a shorted capacitor of polar (Pca21) Hf0.5Zr0.5O2 (001) between W(110) electrodes (8 cation planes thick, ordered alloy, bcc W strained to fit the film, abrupt single-domain model, polarization counted from cubic fluorite, with Sc in place of all the outermost cations and 1/2 O removed for each outermost cation at its top interface, at the top electrode) was studied in PBEsol with a finer k-mesh on r2SCAN+rVV10 geometries (remark: the same calculation in r2SCAN+rVV10 missed its lab check; includes any change in the interface's bonding), where its change in the electron barrier on polarization switching (pointing away from the electrode minus toward it) equals 1.44 eV.

Within DD-PBE0 on HSE06 geometries, the complex formed by a substitutional Zn impurity at the Ga site and the H interstitial in beta-Ga2O3 (charge +1, spin 1/2, on the Ga site with 4 O at a mean 1.84 Å, about C1 symmetry, nucleus: Ga with 4 O at 1.81 to 1.91 Å, 1.91 Å from the atom with the most spin) is found to have a quadrupole coupling eQVzz/h of ⁶⁹Ga of 32.8 MHz and a net spin on the atom (in its Voronoi cell) of -0.006 electrons.

the reaction CH3CO* → CH2CO* + H* on Pt(111) was studied in RPBE//rev-vdW-DF2, where its activation barrier from the adsorbed reactant equals 1.02 eV.

A Ga atom (bonded to 4 O; 2.84 Å from the defect) at interstitial H (charge +1; as a hydroxyl; nearest metals Ga at 2.3 Å, Ga at 2.4 Å, Ga at 2.7 Å, Ga at 2.8 Å and In at 2.9 Å) in amorphous indium-gallium oxide (1:1 In:Ga) was studied in r²SCAN (remark: such values missed their lab check; a learned potential made the glass), where its quadrupole coupling C_Q of ⁷¹Ga equals 21.4 MHz and its field-gradient asymmetry η equals 0.05.

A Ta atom (in C8H24N4Ta; bonded to 4 N, and to O of the surface) of the adsorbed product of the step O-H* + Ta(NMe2)5 → O-Ta(NMe2)4* + HNMe2 on hydroxylated wurtzite ZnO(10-10) with 3.0 terminal OH, 3.0 bridging OH and 3.0 H2O per nm² (coverage 0.75 per nm²) was studied in r2SCAN ΔSCF on r2SCAN+rVV10 geometries (remark: not checked against measurements; the product may have lower forms; less sure for a transition metal in a compound), where its core-level Ta 4f7/2 binding-energy shift (relative to Ta bonded to 5 N in gaseous Ta(NMe2)5) equals -0.37 eV, its initial-state part of the Ta 4f7/2 shift (relative to Ta bonded to 5 N in gaseous Ta(NMe2)5) equals 0.30 eV and its final-state (screening) part of the Ta 4f7/2 shift (relative to Ta bonded to 5 N in gaseous Ta(NMe2)5) equals -0.67 eV.

Within DD-PBE0 on HSE06 geometries, the complex formed by a substitutional Y impurity at the Hf site and the H interstitial in HfO4Zr in Pc, No. 7 (polar orthorhombic phase, Hf and Zr in alternate (001) planes, charge -1, spin 1/2, about C1 symmetry, nucleus: Y with 7 O at 2.16 to 2.38 Å and 1 H at 2.41 Å, part of the defect, 3.39 Å from the atom with the most spin) (remark: hardly checked against measurements for such a metal; this charge is never the stable one; the isotropic part lacks core polarization) is found to have an isotropic ⁸⁹Y hyperfine coupling a of 1.62 MHz and an axial ⁸⁹Y hyperfine coupling b (A∥ = a + 2b) of -0.59 MHz.

The Mn interstitial in monoclinic As2Se3 was studied in r2SCAN+rVV10 (remark: this charge state isn't settled), where its distance from the Mn atom to its nearest neighbour, Se (charge 0) equals 2.36 Å.

Within RPBE on r2SCAN geometries, vacancy-mediated Ta diffusion in RuSi in Pm-3m, No. 221 (on Si's site, paired with a vacancy of Si, rich limits set by the pure elements or spontaneous vacancies, ignoring other compounds) (remark: the same calculation in r2SCAN missed its lab check; may not be converged with the cell's size; diffusion in real samples may be far faster) is found to have an activation energy of diffusion with equilibrium vacancies (Ru-rich) of 3.75 eV and an activation energy of diffusion with equilibrium vacancies (Si-rich) of 4.22 eV.

Within r²SCAN, the complex formed by a substitutional Ge impurity at the La site and a substitutional Si impurity at the La site in hexagonal La2O3 in P-3m1, No. 164 (charge 0, C1 but nearly Cs symmetry, local vibrational mode: the 4th highest of 4 found about its light atoms) (remark: its lab check passed, but had no case like this) is found to have an isotope shift of the harmonic wavenumber (³⁰Si in place of ²⁸Si at the defect's Si) of -5.4 cm-1.

A Si atom (in SiH2; bonded to 2 H, and to F and Si of the surface) of reacted Si2H6 (split into H4Si (with no bond to the surface) and FH2Si (with F from the slab, on Si)) on silicon (100) surface in the 2×1 reconstruction with one fluorine atom bonded to each dimer atom (coverage 0.85 per nm²) was studied in r2SCAN+rVV10 (remark: other products may be lower), where its bond length Si-H equals 1.48 Å, its bond length Si-F (to the surface) equals 1.61 Å, its bond length Si-Si (to the surface) equals 2.35 Å and its height above the adsorbate-free surface's top heavy atom equals 0.6 Å.

N on Si's site with added H near the interface of nitrided SiO2 on Si(001) (7.6 Å into the Si from interface 1) was studied in r²SCAN (remark: one site in one model; shallow levels aren't counted; the passivant doesn't stay bonded at the defect), where its stable charge across the gap of Si equals 0.00 e.

Within HSE06 + one-dimensional multiphonon theory, C on O's site next to La on Hf's site in monoclinic HfO2 in P21/c (on the O site with 3 Hf neighbours at a mean 2.08 Å, net spin 1 μB at charge +2 and 2 μB at charge +1, in a metastable form at charge +1) (remark: it has rearranged away from the named sites; one charge is never the lowest (negative U); other routes probably dominate; such values missed their lab check badly, and real capture can be far faster) is found to have a direct multiphonon capture cross-section at 300 K (electron capture at charge +2) of 4e-15 cm², a direct multiphonon capture cross-section at 150 K (electron capture at charge +2) of 3.9e-15 cm², a direct multiphonon capture cross-section at 450 K (electron capture at charge +2) of 4.8e-15 cm², a direct multiphonon capture coefficient at 300 K (electron capture at charge +2) of 3.8e-08 cm³/s and an activation energy of the capture cross-section near 300 K (electron capture at charge +2) of 0.01 eV.